At the rev-vdW-DF2 level, O adlayer on the mixed Al/Co-terminated CoAl(110) surface (0.91 nm² cell) (remark: not checked against measurements; the surface itself rearranges; at best metastable in rev-vdW-DF2; the program warned about an electronic state; may be far too high, as forms that rebuild the surface were set aside) shows an E_f per adsorbate at 15.4 nm⁻² (average, referenced to O₂(g)) of -3.19 eV.
According to r2SCAN, the (42-61) twin interface in WC with the WC-type structure (remark: not checked against measurements; a lower structure may exist) has a separation work with plain, relaxed crystal surfaces as the final state of 4.35 J/m².
According to r2SCAN+rVV10, the tetragonal P42/nmc phase of Hf₀.₅Zr₀.₅O₂ with 3.12% of the O sublattice left vacant without charge compensation (clamped to the polar phase's (001) plane at 0% biaxial strain, in its own lowest orientation, one quasi-random Hf16Zr16O62 cell) has a crystallographic density of 8.240 g/cm³ and an effective phonon frequency of the polar modes of 168 cm-1.
At the harmonic transition-state theory on optB88-vdW//rev-vdW-DF2 level, the bond scission of adsorbed C₂H₅ that gives CH₃CH* and H* on rhodium (111) (remark: the same calculation in rev-vdW-DF2 missed its lab check on barriers) shows a log10 of the forward rate constant in s⁻¹ at 200 °C of 9.3, a log10 of the forward rate constant in s⁻¹ at 300 °C of 9.9, a log10 of the forward rate constant in s⁻¹ at 400 °C of 10.3 and a log10(k_rev/s⁻¹) at 300 °C, per site at unit coverages of 7.5.